Compound & Symmetry & System & Method & Remark & Result \\
\hline
akimotoite (MgSiO3) & R-3 & (10-11) surface, 7.8 Å film & PET-MAD-S 1.6+D3(BJ) (machine-learned potential) & - & surface energy 2.16 J/m² \\
1T-HfSe2 & P-3m1, trigonal & Ti-on-Hf substitution, sublattice concentration 1/9 & PBE+D3(BJ) & - & lattice constant a 3.705 Å; lattice constant c 6.109 Å; mean distance from the doped site to its 6 nearest neighbours 2.586 Å; change in volume per atom -1.514 % \\
BiSbTe3 & R3m & sheet, 2 layers & GGA-PBEsol & doubtful & electron affinity 4.43 eV \\
1T-CrTe2 & - & isolated sheet, thickness 1 layer & GGA-PBE & - & work function 5.21 eV \\
Li2Sn5 & P4/mbm & - & r²SCAN & doubtful & density of states within about 0.4 eV of the Fermi level 0.315 states/eV per atom \\
HfTiCO & R3m, rhombohedral & Zr-on-Ti substitution, sublattice concentration 1/7 & GGA-PBEsol & - & substitution energy 0.00 eV \\
Ta3Fe & Fm-3m, cubic & - & GGA-PBE & - & density 15.37 g/cm³; mean distance to the nearest neighbour 2.759 Å; lattice constant a 6.372 Å; mean distance from Ta to its 8 nearest neighbours 2.759 Å; mean distance from Fe to its 8 nearest neighbours 2.759 Å \\
LuF3 & P-3m1, trigonal & Ca-on-Lu substitution, +1.2% biaxial strain in the (0001) plane, 1/9 doping & GGA-PBE & - & lattice constant a 3.919 Å; lattice constant c 4.276 Å; mean distance from the doped site to its 8 nearest neighbours 2.370 Å; change in volume per atom 0.731 % \\
CaFCl(11-20) & P63/mmc, hexagonal & 3.9-Å-thick slab & revPBE & doubtful: it includes the strain energy of another functional's geometry & surface energy 0.16 J/m² \\
InScO3 & C2/m & (100) surface, 11.5 Å film & PET-OMat-S (machine-learned potential) & - & surface energy 0.80 J/m² \\
Na2ZnHgH6 & Fm-3m, cubic & - & r²SCAN & - & energy of formation 0.04 eV per atom \\
Nb5CN4 & I4/m, tetragonal & neutral O at an interstitial site, 30 atoms per supercell, pure elements as reference & GGA-PBEsol & - & defect formation energy 1.31 eV \\
Ag2Ga2SeS3 & C2, monoclinic & - & GGA-PBEsol & - & mean distance from S to its 4 nearest neighbours 2.405 Å; mean distance from Se to its 4 nearest neighbours 2.520 Å \\
HfZrTi2Se8 & P2/m & sheet, 1 layer & DFT-LDA & - & work function 5.56 eV \\
LaFeSi(1 0 0) & P4/nmm, tetragonal & 6.1-Å-thick slab & r²SCAN+rVV10 & - & net moment 0.54 μB per atom \\
CoCu & C2/m & - & MEAM (force field) & - & bulk modulus 171 GPa \\
B20 MnSi(0 0 1) & - & 6.7-Å-thick slab & r²SCAN & doubtful & work function 4.47 eV \\
chalcopyrite ZnSnP2(1 1 0) & I-42d, tetragonal & 7.9-Å-thick slab & GGA-PBEsol & - & surface energy 0.80 J/m² \\
Cd3Ga2GeO8 & Cm, monoclinic & - & DFT-LDA & - & mean distance from Ga to its 6 nearest neighbours 2.065 Å \\
hexagonal CdTe(11-20) & - & 13.8-Å-thick slab & MACE-MPA-0 (machine-learned potential) & - & surface energy 0.15 J/m² \\
cubic SrTiO3 & Pm-3m, cubic & Lu-on-Sr substitution, Lu doping level: 12.5% & GGA-PBE & - & lattice constant a 3.927 Å; mean distance from the doped site to its 12 nearest neighbours 2.692 Å; change in volume per atom -0.732 % \\
Ti5Se4 & I4/m, tetragonal & neutral Ti interstitial, Ti-rich limit, 27-atom supercell & r²SCAN+rVV10 & doubtful: it includes the strain energy of another functional's geometry & defect formation energy 0.62 eV \\
NbS2 & I41/amd & - & RPBE & - & density of states within about 0.2 eV of the Fermi level 0.367 states/eV per atom \\
IrNiSi2 & Pmm2, orthorhombic & neutral Ir vacancy, 32 atoms/cell & GGA-PBEsol & - & density of states within about 0.4 eV of the Fermi level 0.268 states/eV per atom \\